Simulation summary

| compound | symmetry | system | method | remark | result |
|---|---|---|---|---|---|
| Ti-W-Al compound Ti2WAl2 | #12 | (001) biaxial strain, ε = +1.2% | EAM (force field) | doubtful: it relaxed to a cell whose proportions differ from the given one's by over 8% | elastic strain energy 2.627 meV atom⁻¹; mean biaxial stress (tension positive) 1.980 GPa |
| Mg2SeTe3Zn2 | #115 | - | evGW0@PBEsol | - | calculated min. direct gap 2.785 eV; median optical transition energy 6.000 eV |
| W-Mo compound WMo6 | #12 | - | PET-OMAD-S (machine-learned potential) | - | formation energy 0.00 eV/atom |
| Co3Pd4Ni | Pmm2 | - | r2SCAN | - | density of electronic states g(E) within roughly 0.2 eV on either side of the Fermi level 0.867 states/eV per atom; spin polarization around the Fermi energy -71.57 %; maximum local spin moment 2.169 μB |
| strontium niobium nitride Sr2NbN3 | #15 | (001) biaxial strain, ε = +1% | SevenNet-0+D3(BJ) (machine-learned potential) | - | average volume per atom 17.7 Å^3/atom |
| ordered Cs0.5Rb0.5O | #15 | with the lattice vectors of CsKO2 | LAK | - | harmonic mean of the directional hole effective masses 3.756 m0 |
| Mn-Pt-Al compound MnPt2Al | #65 | - | WC | not the ground state | magnetization M 1.01 μB/atom |
| Mo2S4Te2Ti | #156 | - | r2SCAN+D3(BJ) | - | density of electronic states g(E) within roughly 0.2 eV on either side of the Fermi level 0.362 states/eV per atom |
| niobium titanium molybdenum sulfide NbTiMoS6 | #156 | - | HSE06+D3(BJ) | - | average volume per atom 17.4 Å^3/atom |
| copper indium aluminum oxide CuIn2AlO5 | #156 | - | rev-vdW-DF2 | - | density of electronic states g(E) within roughly 0.2 eV on either side of the Fermi level 0.247 states/eV per atom |
| AsRbS3 | #71 | - | PET-MAD-S 1.6 (machine-learned potential) | without LO-TO splitting | ω_max(Γ) 489 1/cm |
| As4Ga5N | #44 | - | GFN1-xTB (tight binding) | - | average volume per atom 21.3 Å^3/atom |
| Mo-Rh-Co compound Mo2Rh3Co3 | #38 | - | PET-OMat-S (machine-learned potential) | without LO-TO splitting | ω_max(Γ) 265 1/cm |
| C4H14Br2CoN2O6 | #14 | - | PET-OMat-S (machine-learned potential) | - | average volume per atom 11.6 Å^3/atom |
| Pd-Co-Ni compound Pd2Co3Ni2 | #160 | (11-20) biaxial strain, ε = -3% | PBEsol | - | magnetization M 1.03 μB/atom |
| Zn-Cu compound Zn4Cu3 | #139 | [110] axis strained uniaxially by -3% | PBEsol | - | density of electronic states g(E) within roughly 0.2 eV on either side of the Fermi level 0.237 states/eV per atom; uniaxial normal stress (compression negative) -1.910 GPa |